{"compound": "SiO₂ on (111)-oriented Si", "system": "Si atom (bonded to 4 O at 1.59 to 1.64 Å; 4.0 Å from the defect's centre; 2.2 Å into the amorphous SiO2 from the interface) at an O dangling bond (backed by one Si) (charge 0; spin moment 1 μB; 4.2 Å into the amorphous SiO2 from the interface) in a stack", "method": "PBEsol ΔSCF on HSE06 geometries", "remark": "atoms' shifts narrowly missed their lab check; one small model of the interface; the mean of any spin-split line; atoms move off their sites; the defect has rebonded away from its first site; the frozen core made Si's shifts 12% too large in test molecules; includes this model's interface dipole", "Si 2p core-level shift relative to the mean binding energy inside defect-free Si [eV]": 3.50}